DFT results

ruthenium thermal ALD on the Ru(0001) surface by alternating Ru(TMM)(CO)3 and (CH3)3CNH2 pulses (doses: 10 Pa for 2 s then 100 Pa for 10 s, with 5 s purges, tmm: trimethylenemethane) was studied in a mean-field microkinetic model on optB88-vdW//rev-vdW-DF2 (worse than guessing on published processes) (remark: this model missed its lab check; the model has no sink for the precursor's carbon, so any that stays limits growth; unlimited, CVD-like growth from an endless supply of gas, with solid C favoured; the precursor alone deposits more if its residues can form a compound), where its net GPC (Ru, 400 °C) equals 4.4 atoms/nm².
Within r2SCAN on r2SCAN+rVV10 geometries, a free-standing (101) film of 6 cation layers cut from rutile (P42/mnm) GeO2 (2×1 cell, with 5 H2O taken up on each face per 46 Å² cell) (remark: not checked against measurements; some molecules are loosely bound and turn easily; sensitive to the arrangement of H) is found to have an abs. face-to-face vacuum-level offset of 0.00 eV.
Within r2SCAN+rVV10, the band of the Mo-O stretch of OH bonded to Mo (mixed with the motion of the slab's own bonds; one mode per cell) at the reacting site after the step O-MoCl4* + H2O → O-MoCl3(OH)* + HCl (earlier: MoCl5 binds at O-H and loses Cl as HCl) on α-cristobalite SiO2(101) surface with 4.9 single silanol groups per nm² (1.6 nm² surface cell) (remark: not checked against measurements; the product may have lower forms; less sure, as it couples to atoms that were held) is found to have an IIR per cell (E ⊥ surface) of 5.5 km/mol.
Mg/Ge co-substituted wurtzite GaN with cation-site fractions of 16.7% Mg and 16.7% Ge (unstressed, disorder represented by a single Ga32Mg8Ge8N48 quasirandom cell) was studied in r2SCAN+rVV10, where its (Z*11 + Z*22)/2 of Ga, mean, with axis 3 along c equals 2.64 e, its mean Born effective charge of gallium parallel to the c axis equals 2.76 e, its (Z*11 + Z*22)/2 of Mg, mean, with axis 3 along c equals 1.86 e, its mean Born effective charge of magnesium parallel to the c axis equals 2.00 e, its (Z*11 + Z*22)/2 of Ge, mean, with axis 3 along c equals 3.10 e and its mean Born effective charge of germanium parallel to the c axis equals 3.22 e.
An F atom (in F5Mo; bonded to Mo; F-Mo 1.92 Å) of reacted MoF6 (split into F5Mo (on N) and F (on Si)) on amorphous Si3N4 slab terminated by NH2 (4.3 nm⁻²) and NH (4.3 nm⁻²) (adsorption density 0.86 nm⁻²) was studied in HSE06 ΔSCF on r2SCAN+rVV10 geometries (remark: its lab check passed, but had no case like this; one small patch, and a learned potential made the glass; the surface is metastable, as it has a lower form; other products may be lower; less sure, as electrons probably drifted into a level that the hole pulls down), where its BE(F 1s) relative to E_vac of the surface prior to adsorption (single-line experimental calibration) equals 687.41 eV.
monoclinic (P21/c) HfO2 with Ta on 12.5% of the cation sites and N on 6.25% of the anion sites (stress-free, one quasi-random Hf28Ta4O60N4 cell) was studied in r2SCAN+rVV10 (remark: not checked against measurements), where its total energy relative to the ferroelectric orthorhombic phase (Pca21) equals -59.3 meV per formula unit.
A free-standing 0.68 nm thick (110) film of Ir [Fm-3m] (5 atomic layers, with 9.5 O atoms/nm² adsorbed in an ordered layer on the top face) was studied in PBEsol + non-self-consistent spin-orbit coupling on rescaled r2SCAN geometries, where its DOS at EF per conductor atom equals 1.28 states/(eV atom).
Within HSE06-D3(BJ)//r2SCAN+rVV10, the reaction O-H* + MoO2Cl2 → O-MoO2Cl* + HCl at a full inhibitor layer of 3-hexyne (bound by hexyne + H* → C6H11*; 2.5 per nm²) on a-HfO2 (6.7 OH/nm²) (surface cell area 1.19 nm²) (remark: not checked against measurements; one patch of a glass that a learned potential made) is found to have an energy of the separated products relative to the separated reactants of 0.28 eV.
Within LAK on r2SCAN geometries, a Ga atom (bonded to 4 O; 3.08 Å from the defect) at an O vacancy (charge +2; the missing O was bonded to 2 In and 1 Zn; nearest metals Zn at 2.0 Å, In at 2.0 Å, In at 2.6 Å, Ga at 3.1 Å and Ga at 3.2 Å) in amorphous InGaZnO4 (cooled at 270 K/ps) (remark: such values missed their lab check; a learned potential made the glass) is found to have a C_Q(⁷¹Ga) of 17.4 MHz.
Ge replacing Al next to an Al vacancy defect (Ge_Al–Vac_Al) in sapphire (aluminum(III) oxide) (charge +1, spin 3/2, about C3 symmetry, nucleus: Ge with 6 O at 1.86 to 1.94 Å, part of the defect, 3.82 Å from the atom with the most spin) was studied in r2SCAN on HSE06 geometries (remark: a state with opposed spins is lower; the ground state is unsure; the isotropic part lacks core polarization), where its isotropic ⁷³Ge hyperfine constant equals 0.74 MHz and its ⁷³Ge axial hyperfine parameter b (defined by A∥ = a + 2b) equals -0.04 MHz.
an unsupported (100) nanosheet of 8 cation layers taken from cubic rock-salt AlN (Fm-3m) (without adsorbed species) was studied in HSE06 on r2SCAN+rVV10 geometries (remark: this method missed its lab check; the k-mesh can miss a band edge), where its IP (bulk VBM, average of both sides) equals 5.25 eV.
the surface step Al(acac)I2(ads) → Al(acac)I(ads) + I(ads) on CoAl(110) (Al/Co termination) (acac: acetylacetonate) was studied in harmonic transition-state theory on RPBE//rev-vdW-DF2 (remark: the barrier may be far too high, as the path may not begin at the reactant's lowest pose), where its log10 of the reaction probability per gas-surface collision at 300 °C equals -9.6.
Within RPBE, grain-boundary W in fcc Rh, S11 (113)[1-10] symmetric tilt boundary (areal solute density 1/0.84 nm⁻²) (remark: only its sign in r2SCAN was checked against measurements) is found to have a change in ideal work of separation per segregant atom, Rice-Wang thermodynamic model, segregant at its most favourable site on either fracture surface (negative if embrittling) of -0.08 eV.
the gas-phase ion-pair formation e⁻ + Rh(iPr-amd)(CO)2 → Rh(iPr-amd)(CO)⁻ + CO⁺ + e⁻ (iPr-amd: N,N'-diisopropylacetamidinato) was studied in ωB97M-V//ωB97X-D3(BJ) (remark: not checked against measurements), where its thermochemical threshold at 0 K equals 15.12 eV.
Within RPBE on r2SCAN+rVV10 geometries, one Au atom on free-standing monolayer 1H-MoS2 with one S vacancy in the top face, under 6% biaxial tensile strain (remark: the same calculation in r2SCAN+rVV10 missed its lab check) is found to have an Eb at the lowest-energy site, relative to the free atom (positive = bound) of 2.91 eV and a ΔE_min (ref. adatom on pristine sheet) of -2.61 eV.
Within HSE06 (partly with r2SCAN force constants) + T-matrix, Mo replacing C (Mo_C) in 4H-carborundum (4H crystal, +2 charged defect, Mo relaxes away from the C h-site, interstitial-like with an adjacent vacancy) (remark: not checked against measurements; the defect's scattering is probably a little low; a weak resonance can come from the cell's size; from a small supercell, whose images affect the defect strongly) is found to have a frequency of resonant phonon scattering of 3.3 THz.